We ran optB88-vdW//rev-vdW-DF2 on *MoOCl3 → *MoCl3 + *O on t-MoSi2(112) (tetragonal phase, Si-terminated) (remark: this method puts whole depositions too far uphill) and found that its energy of reaction with all species adsorbed separately is -1.10 eV.

We ran scalar-relativistic MP2 on the silver–barium neutral-atom pair in isolation (lowest electronic state found, head-on collision, vs. center-of-mass energy) (remark: not checked against measurements) and found that its closest-approach distance at 1 eV is 2.206 Å, its closest-approach distance at 3 eV is 2.042 Å, its closest-approach distance at 100 eV is 1.233 Å, its closest-approach distance at 300 eV is 0.990 Å, its closest-approach distance at 1000 eV is 0.731 Å and its closest-approach distance at 3000 eV is 0.528 Å.

We ran PBEsol ΔSCF on r²SCAN+rVV10 geometries on a Mo atom (bonded to 4 N, and to N of the surface) of intact adsorbed Mo(NMe2)4 on NH2/NH-terminated a-Si3N4 (4.3 NH2 nm⁻², 4.3 NH nm⁻²) (adsorption density 0.86 nm⁻²) (remark: not checked against measurements; one small patch, and a learned potential made the glass; the surface is metastable, as it has a lower form; partly dissociated, with a bond stretched by over 18%; a bond of the surface opens; less sure for a transition metal in a compound) and found that its core-level Mo 3d5/2 binding-energy shift (relative to Mo bonded to 4 N in gaseous Mo(NMe2)4) is -0.01 eV.

We ran HSE06 on r²SCAN geometries on a Zn atom (bonded to 4 O; 2.58 Å from the defect) at interstitial H (charge +1; as a hydroxyl; nearest metals Zn at 2.4 Å, Zn at 2.6 Å, Zn at 2.6 Å, Zn at 2.6 Å and Zn at 2.7 Å) in amorphous Ga-Zn oxide (Ga:Zn = 1:5) (remark: such values missed their lab check; a learned potential made the glass) and found that its ⁶⁷Zn NQCC (C_Q) is 20.0 MHz.